DFT results

When a vacant Cd site (VCd) in tetragonal MgCdTe2 in I-42d is calculated with r²SCAN+rVV10 with HSE06 band edges, the emission FWHM at room temperature for electron capture in charge state -1 is 0.37 eV.
When orthorhombic Ba3Au4In4(001) surface in Immm (top layer Au, then 2 In) is calculated with r²SCAN, the surface energy γ is 0.67 J/m^2.
When a substitutionally disordered alloy of Cr0.25Ca0.75O in Fm-3m is calculated with r²SCAN, the volume is 13.0 Å3/atom.
When Se on I's site in ReI3 in P21/m (site 2e at 0.46 0.25 0.56) is calculated with r²SCAN+rVV10 with HSE06 band edges, the ZPL position for hole capture by a center of charge -1 is 0.94 eV, the Franck–Condon relaxation energy on hole trapping by the -1 charge state is 0.06 eV, the luminescence band maximum for radiative capture of a hole by the defect with charge -1 is 0.88 eV and the spectral width of the emission at room temperature (h⁺ capture, initial q = -1) is 0.13 eV.
We ran r²SCAN+U on fluorite-type cobalt difluoride(111) surface (top layer F, then Co) and found that its local magnetic moment of the topmost Co atoms is 2.70 μ_B.
When a (01-111) slab of rhombohedral Sr2N (distrontium nitride) in R-3m (top layer Sr, then Sr, N and Sr) is calculated with r²SCAN+rVV10, the surface relaxation Δz of the outer Sr atoms (relative to the slab center, outward positive) is -1.48 Å.
When rock-salt neptunium phosphide is calculated with r²SCAN, the volume is 23.9 Å3/atom.
When the (0001) surface of Dy2O3 in P-3m1 (ending in O over Dy, from the bulk band edges) is calculated with r²SCAN (remark: 4f levels left out), the electron affinity is 1.77 eV.